First-principles data

CuLa3O6 [Cmc2_1]; HSE06; electronic dielectric constant: 4.61; refractive index: 2.15; optical birefringence: 0.073; R (below E_g): 0.133; electronic polarisability: 20.6 Å³ per formula unit
BaMn2O9P2 [C2]; r²SCAN+U and HSE06; electronic dielectric constant: 3.17; ε_ionic: 5.59; refractive index: 1.78; optical birefringence: 0.147; R (below E_g): 0.079; electronic polarisability: 18.7 Å³ per formula unit
Fe2MnO24P6Sb2 [R-3]; r²SCAN+U and HSE06; electronic dielectric constant: 2.96; ε_ionic: 5.38; refractive index: 1.72; optical birefringence: 0.007; R (below E_g): 0.070; electronic polarisability: 41.5 Å³ per formula unit
BaPdF6 (barium hexafluoropalladate) [R-3m]; r2SCAN (remark: has imaginary modes); electronic dielectric constant: 2.83; refractive index: 1.68; optical birefringence: 0.081; R (below E_g): 0.065; electronic polarisability: 10.5 Å³ per formula unit; frequency of the highest polar LO mode: 636 1/cm